First-principles data

With r2SCAN + SOC, we obtain for spinel ZnIn2O4 (Fd-3m) a valence spin splitting of 0.00 meV, a valence spin splitting coefficient α of 0.00 eV Å, a conduction spin splitting of 0.00 meV and a conduction spin splitting coefficient α of 0.00 eV Å.